CaBiCuS3 [P21/m], (001) surface, ending in S over S and Bi, from the bulk band edges / r²SCAN / ionization energy: 4.82 eV
Ba2HfS4 [I4/mmm], (110) surface, ending in half a plane of S over Ba2HfS2, from the bulk band edges / r2SCAN+rVV10 / ionization energy: 5.91 eV
Rb4CaBr6(10-11) slab [R-3c], outermost layer Rb, subsurface Br, from the bulk band edges / r2SCAN+rVV10 / ionization energy: 6.31 eV
chalcopyrite AgAlSe2(102) slab, outermost layer Se, subsurface Ag2Al2Se2, from the bulk band edges / HSE06 / ionization energy: 6.43 eV
BaPr2ZnO5(112) slab [I4/mcm], outermost layer a half layer of Zn2O2, subsurface O, from the bulk band edges / r²SCAN (remark: 4f levels left out) / ionization energy: 4.94 eV
Ba2NbF8(130) slab [Cm], outermost layer F, subsurface F, from the bulk band edges / r²SCAN / ionization energy: 4.47 eV
AgCuAl2S4(103) slab [I-42m], outermost layer a half layer of Ag, subsurface S, from the bulk band edges / r²SCAN / ionization energy: 5.40 eV
GeAs2Se4(10-14) slab [R-3m], outermost layer a half layer of Ge, subsurface Se, from the bulk band edges / HSE06 / ionization energy: 5.09 eV
BaW2O6(001) slab [C2/m], outermost layer a half layer of Ba, subsurface 3 O, from the bulk band edges / HSE06 / ionization energy: 2.20 eV
CdSbS2Br [C2/m], (001) surface, ending in Br over Cd, from the bulk band edges / HSE06 / ionization energy: 7.30 eV
CaV3O7 [Pnma], (110) surface, ending in O over V, from the bulk band edges / r2SCAN+U / ionization energy: 5.83 eV
Sr3In2P4(110) slab [Pnnm], outermost layer P, subsurface In, Sr and P, from the bulk band edges / HSE06 / ionization energy: 4.55 eV
Sr2MgRhO6(001) slab [I4/m], outermost layer MgRhO4, subsurface Sr2O2, from the bulk band edges / HSE06 / ionization energy: 6.73 eV
SrTi(PO4)2(20-1) slab [C2/c], outermost layer a half layer of SrO2, subsurface 2 O, from the bulk band edges / r²SCAN / ionization energy: 8.07 eV
chalcopyrite MgSnAs2(101) slab, outermost layer a half layer of As, subsurface Mg, As and Sn, from the bulk band edges / HSE06 / ionization energy: 4.92 eV
Ca3In2As4(010) slab [Pnnm], outermost layer Ca, subsurface As, from the bulk band edges / HSE06 / ionization energy: 3.25 eV
SrZnCr2O8 [R-3], (11-212) surface, ending in 2 O (out of SrZnCr2O8) over SrZnCr2O6 (out of SrZnCr2O8) and SrZnCr2O8, from the bulk band edges / r²SCAN / ionization energy: 8.18 eV
Sr2Mn2O5(010) slab [Pbam], outermost layer O, subsurface Sr, from the bulk band edges / r2SCAN+U / ionization energy: 5.32 eV
BaCaAs2 [P-6m2], (10-11) surface, ending in half a plane of As over Ba, from the bulk band edges / r2SCAN+rVV10 / ionization energy: 3.63 eV
CsTbS2(10-14) slab [R-3m], outermost layer S, subsurface CsTb, from the bulk band edges / HSE06 (remark: 4f levels left out) / ionization energy: 4.99 eV
BaAuSbTe3 [P21/m], (10-1) surface, ending in Ba over Te, from the bulk band edges / HSE06 / ionization energy: 3.18 eV
Zn3BeO4(100) slab [Pmn21], outermost layer O, subsurface 2 Zn, from the bulk band edges / HSE06 / ionization energy: 6.90 eV
open-framework Si (Si24) [Cmcm], (010) surface, ending in Si over Si, from the bulk band edges / HSE06 / ionization energy: 4.92 eV; vs observed: Si (Fd-3m): ionisation energy 5.188 eV (single crystal)
Zn3MnSe4 [I-42m], (001) surface, ending in half a plane of Zn over 2 Se, from the bulk band edges / r²SCAN / ionization energy: 5.57 eV
SrCa2P2 [P-3m1], (0001) surface, ending in Ca over P, from the bulk band edges / r2SCAN+rVV10 / ionization energy: 3.02 eV
CaZn2(PO4)2(001) slab [P-1], outermost layer O, subsurface Zn, from the bulk band edges / r²SCAN / ionization energy: 8.18 eV
Ba3Ga10GeO20(100) slab [C2/m], outermost layer 2 O, subsurface Ba, from the bulk band edges / HSE06 / ionization energy: 6.51 eV
GeV4S8(001) slab [I-4m2], outermost layer 4 S, subsurface 2 V, from the bulk band edges / r²SCAN / ionization energy: 5.43 eV
Sc2Ti2O7 [C2/m], (010) surface, ending in Sc over 2 O, from the bulk band edges / HSE06 / ionization energy: 7.77 eV
C6H16Ag2Cl4N2 [P21/c], (001) surface, ending in Cl over H, from the bulk band edges / r2SCAN+rVV10 / ionization energy: 6.55 eV
tilasite (CaMg(AsO4)F), (110) slab, outermost layer O, subsurface CaAsO, from the bulk band edges / r²SCAN / ionization energy: 7.80 eV
Gd11Y5O24(001) slab [C2], outermost layer GdO3, subsurface 2 Gd, from the bulk band edges / r²SCAN / ionization energy: 4.80 eV